First-principles data

DFT-r2SCAN predicts that Li4Ru6Ga2Al5 (I4/mmm, No. 139) has a shear modulus of 46 GPa and a modulus of elasticity in tension of 111 GPa. r2SCAN+rVV10 gives CsMnSe2 (P6222, No. 180) a heat of formation of -1.05 eV per atom.